{"formula": "orthorhombic K2Fe(SO4)F3", "sg": "Pbcn", "case": "(010) surface, terminated by 2 O, with S, 2 O, 2 K, F and 2 F beneath, from the bulk band edges", "xc": "HSE06", "VBM depth below vacuum [eV]": 8.85}
{"formula": "tetragonal MgInAlTe4", "sg": "I-4", "case": "substitutional zinc impurity at the indium site", "xc": "r2SCAN+rVV10 with HSE06 band edges", "remark": "further charges may be stable", "no. of unpaired electrons for defect charge 0": 1, "no. of unpaired electrons for defect charge -1": 0.00}
{"formula": "orthorhombic Sc3Ir4Al", "sg": "Pmmm", "case": "(011) surface, terminated by half a layer of IrAl, with ScIr beneath", "xc": "r²SCAN", "Ir surface-atom displacement along the outward normal, referenced to the slab center [Å]": -0.20, "Al surface-atom displacement along the outward normal, referenced to the slab center [Å]": -0.39}
{"formula": "monoclinic zirconia", "case": "defect pair of a substitutional yttrium impurity at the zirconium site and a substitutional magnesium impurity at the zirconium site", "xc": "HSE06", "transition level ε(0/−) measured from the VBM [eV]": 1.11, "transition level ε(0/−) measured down from the CBM [eV]": 4.10, "transition level ε(−/3−) measured from the VBM [eV]": 1.58, "transition level ε(−/3−) measured down from the CBM [eV]": 3.63}
{"formula": "MgZnTe2", "sg": "I-42d", "case": "Li on Mg's site, in the growth that favours it most", "xc": "r2SCAN+rVV10 with HSE06 band edges", "formation energy with the Fermi level at midgap [eV]": -0.07}
{"formula": "orthorhombic Tl2SrTiS4", "sg": "Pmn21", "xc": "r2SCAN+rVV10", "energy above hull (E_hull) [meV atom⁻¹]": 87, "atomisation energy per atom [eV/atom]": 4.28, "ρ_calc [g/cm^3]": 4.78, "SOC-corrected formation energy [eV/atom]": -1.257}
{"formula": "diamond (carbon)", "case": "defect pair of substitutional tin and substitutional silicon", "xc": "r²SCAN", "remark": "Si_C–Sn_C(-2) may not be converged", "transition level ε(0/2−) measured from the VBM [eV]": 3.89}
{"formula": "orthorhombic Mn3B", "sg": "Cmcm", "case": "(001) surface, Mn-terminated, with Mn beneath", "xc": "r²SCAN", "workfunction [eV]": 4.02}
{"formula": "2H-aluminum nitride", "case": "substitutional carbon impurity at the aluminum site", "xc": "r2SCAN with HSE06 band edges", "FWHM at 300 K of the luminescence from hole capture by a centre of charge 0 [eV]": 0.76}
{"formula": "AuAlSe2", "sg": "Ibam", "case": "Au vacancy, in the growth that favours it most", "xc": "r2SCAN+rVV10 with HSE06 band edges", "formation energy at the VBM for charge state 0 [eV]": 0.67, "formation energy at the VBM for charge state -1 [eV]": 0.74}
{"formula": "Ca2Ir2Si", "sg": "C2/c", "case": "neutral Ca vacancy, Ca-rich", "xc": "r²SCAN", "formation energy E_f [eV]": 2.71}
{"formula": "Ca4MgSi2N6", "sg": "Fddd", "case": "Al on Si's site", "xc": "r2SCAN with HSE06 band edges", "remark": "further charges may be stable", "no. of unpaired electrons for defect charge 0": 1, "no. of unpaired electrons for defect charge -1": 0.00}